Crystal & Symmetry & Case & Functional & Remark & Result & experimental value \\
\hline
RbSiH$_2$ & C2 & - & r2SCAN & without LO-TO splitting & highest Γ-point phonon frequency 1939 cm^-1 & - \\
HfZr$_3$N & Pm$\bar{3}$m & - & HSE06 & - & calculated bandgap 0.00 eV & - \\
BiAsSe & C2/m & at 1 GPa & PBEsol+D3(BJ) & - & average volume per atom 25.1 A^3/atom & - \\
ordered In$_{0.5}$Al$_{0.5}$N & P$\bar{4}$m2 & - & PBEsol & without LO-TO splitting & highest Γ-point phonon frequency 629 cm^-1 & - \\
wurtzite MgO & - & - & HISS & - & calculated bandgap 6.23 eV & MgO (Fm-3m): band gap = 7.6 eV \\
LaPd$_2$Al$_3$ & P6/mmm & - & SCAN & - & density of states N(E) averaged over approximately E$_F$ ± 0.2 eV 0.451 states/eV per atom & - \\
ordered CdS$_{0.8}$Se$_{0.2}$ & R3m & external pressure of 4 GPa & LAK & - & calculated bandgap 1.66 eV & - \\
Cu$_2$AuIn & P4/mmm & - & LDA (VWN) & - & density of states N(E) averaged over approximately E$_F$ ± 0.2 eV 0.268 states/eV per atom; average Fermi velocity 11.08 10⁵ m/s & - \\
LaLuCu$_2$O$_2$S$_2$ & P4mm & - & PBEsol+U & - & directional harmonic mean hole mass ⟨1/m$_h$*⟩⁻¹ 0.583 m₀; G$_H$ 26.83 GPa; Hill-averaged Young's modulus 73.50 GPa; C$_{11}$ 192.7 GPa; C$_{12}$ 52.07 GPa & - \\
BaMgZn2 & Fm-3m & - & HSE06 & - & calculated bandgap 0.00 eV & - \\
Ti2CuAl3 & R-3m & +0.75% biaxial strain in the (11-20) plane & r²SCAN+D3(BJ) & - & average volume per atom 15.0 A^3/atom & - \\
Ta$_3$W$_4$Ti & Pmm2 & - & r2SCAN & - & electron-phonon mass enhancement parameter λ 0.839; electron mean free path (EMFP) at 300 K 1.784 nm & - \\